Calculated properties

When RbRaF6 [Pm-3] (uniaxial strain ε = -1% along [001]) is calculated with mBEEF, the DOS near E_F (about ±0.2 eV) is 1.383 states/eV per atom.
We ran PBEsol0 on NaCuHgSiSSe3 [P1] and found that its atomic volume is 23 A^3/atom.
When Ca3CoC4 [C2/m] is calculated with DFT-r2SCAN, the formation energy from the elements is -0.2 eV per atom.
When SC16 gallium(III) arsenide is calculated with PET-OMAD-S (machine-learned potential), the formation energy from the elements is -0.2 eV per atom. Experiment gives GaAs (F-43m) a formation enthalpy of -71 kJ/mol.